r²SCAN+rVV10 gives (1,3-cyclohexadiene)(methylcyclopentadienyl)iridium adsorbed on Ru (0001), bare (1.01 nm² surface unit cell) (remark: crowded by its periodic images; the adsorbed molecule has a nearly broken bond) a minimum interatomic distance between Ir of the adsorbed molecule and Ru of the substrate surface of 2.46 angstrom, a minimum interatomic distance between C of the adsorbed molecule and Ru of the substrate surface of 2.14 angstrom, an adsorption-induced elongation of the molecule's longest-stretched Ir-C bond of 65 % and a net Bader charge on the adsorbed molecule of -0.85 e.